[GGA-PBEsol] AcAt3, (0001) film, about 12 Å thick, with bromine in place of the outermost astatine: ionization potential = 5.2 eV
[HISS] eulytine (Bi4O12Si3), W replacing Bi (W_Bi), 1-in-8 replacement: theoretical energy separation between the highest filled and lowest empty states = 3.559 eV, M_tot per cell = 3 Bohr magnetons
[MGGAC] BeZn2S3 (Imm2): orientationally averaged effective hole mass (harmonic average) = 0.535 m₀
[HSE] chalcopyrite CdGeP2 (I-42d), Fe substituting for Ge, 1 in 8: theoretical max. energy gap near E_F = 1.171 eV, theoretical energy separation between the highest filled and lowest empty states = 1.171 eV; vs expt.: undoped CdGeP2 (chalcopyrite, I-42d): band gap 1.72 eV
[GGA-PBEsol] rhombohedral Ge2Se3 (R-3m, No. 166): DOS within ~0.4 eV of E_F = 0.452 states/eV per atom
[r²SCAN] rhombohedral CuPd3Se6 (R3, No. 146), Ni replacing Pd (Ni_Pd) (site 1 of 3), 1-in-12 replacement: DOS within ~0.4 eV of E_F = 0.427 states/eV per atom
[HSE] orthorhombic CdS2TeZn2 (Imm2, No. 44), Cu replacing Zn (Cu_Zn), Cu doping level: 25%: theoretical energy separation between the highest filled and lowest empty states = 0.000 eV
[HSE] Ba4Ca8Al3Pb (Cm): DOS within ~0.4 eV of E_F = 0.655 states/eV per atom
[r²SCAN+D3(BJ)] orthorhombic Cl2SiSr3 (Immm, No. 71), (100) surface, 12.2 Å slab: surface energy = 0.5 J/m2
[rVV10] rhombohedral Mo2S2SeTe (R3m, No. 160), P replacing S (P_S) (site 2 of 2), P doping level: 12.5%: theoretical energy separation between the highest filled and lowest empty states = 0.000 eV
[r²SCAN] rhombohedral La2Zn2Zr3 (R3m, No. 160): a = 5.148 angstrom, c lattice constant = 22.68 angstrom, ρ = 6.529 g/cm^3, mean nearest-neighbor separation = 2.947 angstrom, minimum distance between any two atoms = 2.686 angstrom
[GGA-PBEsol] Ni3Cu5In4 (P-3m1), (10-10) surface, 11.1 Å film: work function φ = 4.5 eV
[HSE] tetragonal PbS5Sr4 (I4/m, No. 87), (110) surface, 20.0 Å slab: surface energy = 0.6 J/m2
[rMS-RPBEl] tetragonal Al3Zn (P4/mmm, No. 123), (110) surface, 8.0 Å slab: DOS within ~0.2 eV of E_F = 0.428 states/eV per atom
[GGA-PBEsol] orthorhombic O9ReW2 (Cmmm, No. 65), neutral O vacancy (V_O) (site 2 of 4), relative to the pure elements, supercell of 24 atoms: E_f = 4.4 eV
[rev-vdW-DF2] monoclinic As2Po2Se (C2/m, No. 12): theoretical bandgap = 0.0 eV
[GGA-PBEsol] rhombohedral ordered Mg0.2Hg0.8Te (R3m, No. 160): mean atomic volume = 34 Å^3/atom
[r²SCAN+D3(BJ)+SOC] orthorhombic Au3Mg2SnSr3 (Amm2, No. 38) (remark: doubtful: it includes the strain energy of another functional's geometry): ΔE_f = -0.7 eV atom⁻¹
[GGA-PBEsol] tetragonal Fe5Ti4V (P4/mmm, No. 123), (101) surface, 11.4 Å slab: theoretical bandgap = 0.0 eV
[PBEsol+DMFT] Ag2V2TiS6 (C2/m): largest local d moment surviving at long times in the paramagnet = 1.037 Bohr magnetons, largest instantaneous d-electron local moment = 2.013 Bohr magnetons, mass enhancement m*/m = 2.298
[r²SCAN-L] trigonal HfSe2Te2Zr (P3m1, No. 156), neutral Hf vacancy (V_Hf) (next to 6 Te), 48-atom supercell (remark: doubtful: the cell, or its vacuum, may be too small for this result): DOS within ~0.4 eV of E_F = 0.267 states/eV per atom
[GGA-PBEsol] hexagonal Ga3Ge2RuY3 (P-62m, No. 189), (10-10) surface, 11.9 Å slab: DOS within ~0.2 eV of E_F = 0.507 states/eV per atom
[r²SCAN] Sc2W2C3 (P-1), Ta substituting for W, 1 in 10: DOS within ~0.4 eV of E_F = 0.315 states/eV per atom
[r²SCAN] VNi8 (I4/mmm), (110) surface, 10.4 Å film: work function φ = 4.8 eV